Simulation summary

formula, symmetry, method, remark, alloy formation enthalpy from the I-4 parent compounds BeZn4Te5 and BeHg4Te5 [meV per atom]
triclinic HgZn3BeTe5, "P1, No. 1", OFR2, doubtful: it includes the strain energy of another functional's geometry, 2.474